- Al5Ni3 [P4/mmm, no. 123]: revPBE D(E) averaged from about 0.4 eV below to about 0.4 eV above EF 0.305 states/eV per atom
- TiZr3Hf2N6 [P3m1, no. 156]: DFT (LDA) D(E) averaged from about 0.4 eV below to about 0.4 eV above EF 0.336 states/eV per atom
- MoNbS2Se2 [P-6m2, no. 187], neutral Se-on-Mo antisite defect, 24-atom supercell: rev-vdW-DF2 D(E) averaged from about 0.4 eV below to about 0.4 eV above EF 0.570 states/eV per atom
- NiCoB [Fmmm, no. 69], neutral vacancy on the Ni sublattice, 24-atom simulation cell, -2.4% equibiaxial strain parallel to (100), a {001} plane of the underlying tetragonal lattice: DFT-PBEsol D(E) averaged from about 0.4 eV below to about 0.4 eV above EF 0.866 states/eV per atom, spin polarization around the Fermi energy -18.13 %, maximum local spin moment 0.646 Bohr magnetons
- FeSb3 skutterudite, substitutional Ni on the Fe site, 1 of 8 replaced: DFT-r2SCAN (remark: doubtful) D(E) averaged from about 0.4 eV below to about 0.4 eV above EF 0.397 states/eV per atom, spin polarization around the Fermi energy -78.50 %, net magnetic moment of the simulation cell (spin only) 5.984 Bohr magnetons
- CsCl-type LaHg [Pm-3m]: r2SCAN+rVV10 (remark: doubtful) D(E) averaged from about 0.4 eV below to about 0.4 eV above EF 1.065 states/eV per atom
- SnGe [R-3m], P substituting for Ge, 25% P: DFT-PBEsol D(E) averaged from about 0.4 eV below to about 0.4 eV above EF 0.214 states/eV per atom
- C15 TaBe2, substitutional Mo on the Ta site, 1 of 8 replaced: DFT-PBE D(E) averaged from about 0.4 eV below to about 0.4 eV above EF 0.594 states/eV per atom
- AlNb2C MAX phase, substitutional Ga on the Al site, 25% Ga-doped: RPBE D(E) averaged from about 0.4 eV below to about 0.4 eV above EF 0.391 states/eV per atom
- VNbN2 [P-6, no. 174], neutral vacancy on the vanadium sublattice (site 3 of 3), 36-atom supercell: DFT-PBEsol D(E) averaged from about 0.4 eV below to about 0.4 eV above EF 0.315 states/eV per atom
- Co2CsAs2 [I4/mmm, no. 139], substitutional Ni on the Co site, 1 of 10 replaced: optB88-vdW D(E) averaged from about 0.4 eV below to about 0.4 eV above EF 0.626 states/eV per atom
- NiAl2 [P-3m1]: DFT-r2SCAN D(E) averaged from about 0.4 eV below to about 0.4 eV above EF 0.400 states/eV per atom
- IrTiO4 [Cmmm, no. 65], neutral vacancy on the O sublattice (next to 1 Ir and 2 Ti), 24-atom supercell: PBEsol+U D(E) averaged from about 0.4 eV below to about 0.4 eV above EF 0.429 states/eV per atom
- HfZr2N3 [P-3m1], Ta substituting for Zr, 25% Ta: DFT-r2SCAN D(E) averaged from about 0.4 eV below to about 0.4 eV above EF 0.318 states/eV per atom
- TaWN2 [P-6m2, no. 187]: DFT-r2SCAN D(E) averaged from about 0.4 eV below to about 0.4 eV above EF 0.390 states/eV per atom
- Rh2NdSi2 [I4/mmm, no. 139], neutral Nd-on-Rh antisite defect, 25-atom supercell: DFT-r2SCAN D(E) averaged from about 0.4 eV below to about 0.4 eV above EF 0.408 states/eV per atom